First-principles data

crystal, space group, system, functional, surface formation energy [J/m2]
MnFeB3, Cmcm, (131) surface, r²SCAN, 1.87
(211)-oriented tetragonal Pb3Sn surface, P-4m2, -, r2SCAN+rVV10, 0.39
In2AsS, P4/mmm, (100) surface, r²SCAN, 0.48
(111)-oriented orthorhombic ThGe2 surface, Cmmm, -, PBEsol, 1.12